MgZn3(CO3)4 [R-3] (at 300 K) was studied in r²SCAN, where its frequency at 50% cumulative lattice thermal conductivity for 100 nm grains equals 94 1/cm and its frequency at 90% cumulative lattice thermal conductivity for 100 nm grains equals 249 1/cm.

SrGaAlTe4 [P4/nbm, tetragonal] (at T = 300 K) was studied in r2SCAN+rVV10, where its frequency at 50% cumulative lattice thermal conductivity for 100 nm grains equals 40 1/cm and its frequency at 90% cumulative lattice thermal conductivity for 100 nm grains equals 95 1/cm.

CoGa2Se4 [I-4, tetragonal] (at T = 300 K) was studied in r²SCAN, where its frequency at 50% cumulative lattice thermal conductivity for 100 nm grains equals 53 1/cm and its frequency at 90% cumulative lattice thermal conductivity for 100 nm grains equals 97 1/cm.

Within r2SCAN+U, Ni2FePdO6 [R3, rhombohedral] (at T = 300 K) is found to have a frequency at 50% cumulative lattice thermal conductivity for 100 nm grains of 107 1/cm and a frequency at 90% cumulative lattice thermal conductivity for 100 nm grains of 227 1/cm.

Within r2SCAN+rVV10, calcium bismuthide (Ca3Bi2) [P-3m1, trigonal] (at T = 600 K) is found to have a frequency at 50% cumulative lattice thermal conductivity for 100 nm grains of 33 1/cm and a frequency at 90% cumulative lattice thermal conductivity for 100 nm grains of 113 1/cm.

orthorhombic Bi2MoO6 (at T = 300 K) was studied in r²SCAN, where its frequency at 50% cumulative lattice thermal conductivity for 100 nm grains equals 81 1/cm and its frequency at 90% cumulative lattice thermal conductivity for 100 nm grains equals 496 1/cm.

defect chalcopyrite zinc gallium selenide [I-4, tetragonal] (at T = 600 K) was studied in r²SCAN, where its frequency at 50% cumulative lattice thermal conductivity for 100 nm grains equals 48 1/cm and its frequency at 90% cumulative lattice thermal conductivity for 100 nm grains equals 86 1/cm.

Within r2SCAN+rVV10, BaGeSiS4 [P21/m] (at 300 K) is found to have a frequency at 50% cumulative lattice thermal conductivity for 100 nm grains of 39 1/cm and a frequency at 90% cumulative lattice thermal conductivity for 100 nm grains of 159 1/cm.

Within r2SCAN+rVV10, Mn2HfSe6 [C2/m, monoclinic] (at T = 600 K) is found to have a frequency at 50% cumulative lattice thermal conductivity for 100 nm grains of 52 1/cm and a frequency at 90% cumulative lattice thermal conductivity for 100 nm grains of 108 1/cm.

Tl2PbZrS4 [C2/c, monoclinic] (at T = 300 K) was studied in r2SCAN+rVV10, where its frequency at 50% cumulative lattice thermal conductivity for 100 nm grains equals 28 1/cm and its frequency at 90% cumulative lattice thermal conductivity for 100 nm grains equals 152 1/cm.

Within r²SCAN, beryllium selenide (BeSe) [P42/mnm, tetragonal] (at T = 600 K) is found to have a frequency at 50% cumulative lattice thermal conductivity for 100 nm grains of 112 1/cm and a frequency at 90% cumulative lattice thermal conductivity for 100 nm grains of 174 1/cm.

Within r²SCAN, hexagonal praseodymium(III) oxide (at T = 600 K) is found to have a frequency at 50% cumulative lattice thermal conductivity for 100 nm grains of 85 1/cm and a frequency at 90% cumulative lattice thermal conductivity for 100 nm grains of 355 1/cm.

Mg2PdF8 [C2/m, monoclinic] (at T = 300 K) was studied in r²SCAN, where its frequency at 50% cumulative lattice thermal conductivity for 100 nm grains equals 82 1/cm and its frequency at 90% cumulative lattice thermal conductivity for 100 nm grains equals 251 1/cm.

Within r²SCAN, barium carbonate (BaCO3) [R3m, rhombohedral] (at T = 300 K) is found to have a frequency at 50% cumulative lattice thermal conductivity for 100 nm grains of 61 1/cm and a frequency at 90% cumulative lattice thermal conductivity for 100 nm grains of 110 1/cm.

Within r2SCAN+U, MnZrO3 [R3c, rhombohedral] (at T = 300 K) is found to have a frequency at 50% cumulative lattice thermal conductivity for 100 nm grains of 95 1/cm and a frequency at 90% cumulative lattice thermal conductivity for 100 nm grains of 241 1/cm.

Within r²SCAN, Zr2RuPtBi2 [I-42d, tetragonal] (at T = 600 K) is found to have a frequency at 50% cumulative lattice thermal conductivity for 100 nm grains of 54 1/cm and a frequency at 90% cumulative lattice thermal conductivity for 100 nm grains of 104 1/cm.

HgGa4Sb4Te [R3m] (at 300 K) was studied in r2SCAN+rVV10, where its frequency at 50% cumulative lattice thermal conductivity for 100 nm grains equals 58 1/cm and its frequency at 90% cumulative lattice thermal conductivity for 100 nm grains equals 94 1/cm.

CoGaTeO6 [P42nm, tetragonal] (at T = 300 K) was studied in r2SCAN+U, where its frequency at 50% cumulative lattice thermal conductivity for 100 nm grains equals 133 1/cm and its frequency at 90% cumulative lattice thermal conductivity for 100 nm grains equals 267 1/cm.

Within r²SCAN, La2Zr2O5S2 [I4/mmm, tetragonal] (at T = 300 K) is found to have a frequency at 50% cumulative lattice thermal conductivity for 100 nm grains of 81 1/cm and a frequency at 90% cumulative lattice thermal conductivity for 100 nm grains of 297 1/cm.

Within r2SCAN+rVV10, Cd3TeS2 [Fdd2] (at 300 K) is found to have a frequency at 50% cumulative lattice thermal conductivity for 100 nm grains of 30 1/cm and a frequency at 90% cumulative lattice thermal conductivity for 100 nm grains of 90 1/cm.

X1-yttrium orthosilicate (at T = 600 K) was studied in r²SCAN, where its frequency at 50% cumulative lattice thermal conductivity for 100 nm grains equals 81 1/cm and its frequency at 90% cumulative lattice thermal conductivity for 100 nm grains equals 426 1/cm.

Within r²SCAN, copper germanium selenide (Cu2GeSe3) [Cc, monoclinic] (at T = 300 K) is found to have a frequency at 50% cumulative lattice thermal conductivity for 100 nm grains of 41 1/cm and a frequency at 90% cumulative lattice thermal conductivity for 100 nm grains of 97 1/cm.

Within r2SCAN+U, Sr2FeO3 [Immm, orthorhombic] (at T = 600 K) is found to have a frequency at 50% cumulative lattice thermal conductivity for 100 nm grains of 97 1/cm and a frequency at 90% cumulative lattice thermal conductivity for 100 nm grains of 274 1/cm.

BiMgIrO6 [P-31c] (at 600 K) was studied in r²SCAN, where its frequency at 50% cumulative lattice thermal conductivity for 100 nm grains equals 81 1/cm and its frequency at 90% cumulative lattice thermal conductivity for 100 nm grains equals 213 1/cm.